DFT results

Al(CH3)2 on Ru(0001) by rev-vdW-DF2 (remark: some starts fell apart, so it may be short-lived) -> total net Bader charge summed over the adsorbate atoms 0.77 e, Δφ on adsorption at 1.02 nm² per adsorbate -0.47 eV, highest harmonic vibrational frequency of the adsorbate 3024 cm⁻¹
CH3N adsorbed on the Co/Si termination of CoSi2(110) by rev-vdW-DF2 -> total net Bader charge summed over the adsorbate atoms -1.43 e, Δφ on adsorption at 1.21 nm² per adsorbate -0.30 eV, highest harmonic vibrational frequency of the adsorbate 3000 cm⁻¹